First-principles data

[r2SCAN+rVV10] amorphous Al2O3 with 7.2 OH per nm², reaction Mo(CO)6 → Mo(CO)5* + CO at a full inhibitor layer of hexafluoroacetylacetone (enol) (bound by Hhfac + OH* → C5HO2F6* + H2O; 2.7 per nm²), 1.11 nm² cell (remark: not checked against measurements; from a constrained structure, not a true saddle; one patch of a glass that a learned potential made; the slab has a lower form): apparent activation energy relative to the separated reactants = 6.36 eV, energy barrier with respect to the adsorbed state = 6.91 eV